DFT results

hexagonal Ge3Mn5, (11-22) face | DFT (PBEsol) | work function 4.4 eV